Computed values

When the monoclinic Ga5NPAs3 (010) surface (Cm, #8) (7.6 Å film) is calculated with PBEsol, the surface energy σ is 0.63 J/m².
When SnZrPtSTe4Se (Cm) is calculated with r2SCAN, the bulk modulus K is 23 GPa.
We ran EAM (force field) on tetragonal Fe-Co-Al compound Fe4CoAl (P4/mmm, #123) (remark: doubtful: it relaxed to a cell whose proportions differ from the given one's by over 8%) and found that its elastic stiffness constant C44 is 99.59 GPa, its Poisson's ratio (Voigt–Reuss–Hill average) is 0.311, its longitudinal wave velocity of the polycrystalline aggregate is 5.876 km/s, its polycrystalline transverse sound velocity is 3.075 km/s and its Debye temperature (elastic) is 446.1 K.
We ran vdW-DF-cx on the orthorhombic Cd4HgS4Te (100) surface (Imm2, #44) (8.5 Å film) and found that its ionization potential (IP) is 5.22 eV.